Calculated properties

* InSnSbO6 (P312): HSE06 hybrid DFT theoretical band gap 3.0 eV
* trigonal YAgS2 (P3121, trigonal), spin-unpolarized: r2SCAN meta-GGA theoretical band gap 1.8 eV